| Compound | Symmetry | System | Theory | Remark | Result |
|---|---|---|---|---|---|
| amorphous In-Ga-Zn-O (In:Ga:Zn = 3:1:2) | - | H atom (neighbours Zn at 1.74 Å (which has 4 O), In at 1.75 Å (4 O); nearest O at 2.24 and 2.38 Å) at interstitial H (charge -1; as H on metal; nearest metals Zn at 1.7 Å, In at 1.8 Å, In at 2.8 Å, In at 2.8 Å and Ga at 3.4 Å) | r2SCAN | such values missed their lab check, which had only other elements; a learned potential made the glass; usually not the lowest form at this charge | quadrupole coupling C_Q of ²H 0.070 MHz; field-gradient asymmetry η 0.31 |
| clean AlN(10-10) surface | - | ordered monolayer of the carboxylic acid C8H8O2 (R-COOH → RCOO* + H*, R = benzyl, H* on a surface anion), areal density 3.24 nm⁻², 1-molecule supercell | rev-vdW-DF2 | this kind of calculation missed its lab check | monolayer thickness (from the uncoated surface's top atom to the molecules', not counting H) 6.0 Å |
| a-In-Si-O (In:Si = 5:1) containing an H_i defect | - | - | HSE06 | a learned potential made the glass; not checked against measurements; the RPA puts such levels lower in energy; some of its traps are shallow in r2SCAN, and may ionise in a larger cell | standard deviation over samples of the transition level (+1/-1, between each charge's most stable site) 0.10 eV |
| fluorinated wurtzite ZnO(10-10), with 11.9 F per nm² | - | surface O atom (bonded to 3 Zn; 2.7 Å below the adsorbate-free surface's top heavy atom) beside intact adsorbed SiMe2(NMe2)2, coverage 0.75 per nm² | PBEsol ΔSCF on r2SCAN+rVV10 geometries | its lab check passed, but had no case like this; the surface is metastable, as it has a lower form; a bond of the surface opens | core-level O 1s binding energy (from the vacuum level of the adsorbate-free surface, calibrated to one measured line) 536.56 eV; core-level O 1s binding-energy shift (relative to the substrate's own line) -0.63 eV |
| clean anatase TiO<sub>2</sub>(101) | - | C atom (bonded to N and 2 C; C-N 1.36 Å, C-C 1.40 to 1.41 Å) of intact adsorbed benzotriazole, at a coverage of 0.86/nm² | r2SCAN ΔSCF on r2SCAN+rVV10 geometries | not checked against measurements | core-level C 1s binding-energy shift (relative to C bonded to N and 2 C in gaseous benzotriazole, 1.38, 1.40 and 1.41 Å from its heavy neighbours) -0.15 eV; initial-state part of the C 1s shift (relative to C bonded to N and 2 C in gaseous benzotriazole, 1.38, 1.40 and 1.41 Å from its heavy neighbours) 0.90 eV; final-state (screening) part of the C 1s shift (relative to C bonded to N and 2 C in gaseous benzotriazole, 1.38, 1.40 and 1.41 Å from its heavy neighbours) -1.05 eV |
| ordered Ga<sub>0.5</sub>Al<sub>0.5</sub>Sb | P-4m2 | Ti<sub>i</sub>, ordered alloy | r2SCAN+rVV10 with HSE06 band edges | a lower state may be missing; a charge may not be stable; a further charge may be stable | highest stable charge 2 e |
| amorphous In-Ga-Zn-O (In:Ga:Zn = 2:1:1) | - | O atom (bonded to 3 In and 1 Zn; 3.88 Å from the defect) at an O vacancy holding one H (charge -1; as H on metal; the missing O was bonded to 3 In and 1 Zn; nearest metals In at 1.8 Å, In at 2.1 Å, Zn at 2.2 Å, In at 2.3 Å and Ga at 3.2 Å) | HSE06 on r2SCAN geometries | such values missed their lab check; a learned potential made the glass; it may ionize in a larger cell; metals trap two of the electrons, and in HSE06 such forms are almost never as stable as charge +1 | quadrupole coupling C_Q of ¹⁷O 3.60 MHz |
| interstitial C near the interface of SiO2 on 4H-SiC(11-20) | - | 0.7 Å into the amorphous SiO2 from interface 2, bonded to 1 C + 1 O at charge +2, bonded to 1 C + 1 O + 1 Si at charge -2 | r2SCAN | one site in one model; the same calculation in HSE06 missed its lab check | transition level above valence band of 4H-SiC (+2/0) 0.64 eV |
| ordered Hf<sub>0.5</sub>Zr<sub>0.5</sub>O<sub>2</sub> | Pc | H<sub>i</sub>–Ti<sub>Hf</sub>, polar orthorhombic phase, Hf and Zr in alternate (001) planes, charge -3, spin 1, about C1 symmetry, nucleus: Zr with 7 O at 2.07 to 2.34 Å, 3.4 Å from the atom with the most spin | HSE06 | hardly checked against measurements for such a metal; the isotropic part lacks core polarization | axial ⁹¹Zr hyperfine coupling b (A∥ = a + 2b) -0.24 MHz |
| amorphous In-Ga-Zn-O (In:Ga:Zn = 10:1:1) | - | O atom (bonded to 3 In; 3.68 Å from the defect) at an O vacancy (charge 0; the missing O was bonded to 2 In, 1 Ga and 1 Zn; nearest metals In at 1.4 Å, Ga at 1.7 Å, In at 2.5 Å, Zn at 2.6 Å and In at 3.5 Å) | HSE06 on r2SCAN geometries | such values missed their lab check; a learned potential made the glass | quadrupole coupling C_Q of ¹⁷O 5.34 MHz |
| amorphous In-Ga-Zn oxide (In:Ga:Zn = 1:2:1) | - | Zn atom (bonded to 4 O; to 5 O without the defect; 2.46 Å from the defect) at an O vacancy (charge +2; the missing O was bonded to 2 Ga and 2 Zn; nearest metals Ga at 2.1 Å, Zn at 2.2 Å, Zn at 2.5 Å, Ga at 2.6 Å and Ga at 3.4 Å) | HSE06 on r2SCAN geometries | such values missed their lab check; a learned potential made the glass | quadrupole coupling C_Q of ⁶⁷Zn 21.4 MHz |
| nitrided SiO2 on Si(001) | - | Si atom (bonded to 1 F at 1.61 Å and 3 Si at 2.33 to 2.37 Å; bonded to the added F; 0.6 Å into the Si from the interface) at a Si dangling bond (backed by three Si, a model of the Pb1 centre) with added F (charge 0; at the interface) in a stack | HSE06 ΔSCF | atoms' shifts narrowly missed their lab check; one small model of the interface; the frozen core made Si's shifts 12% too large in test molecules | core-level Si 2p binding-energy shift (relative to the mean line inside the Si without the defect) 1.18 eV |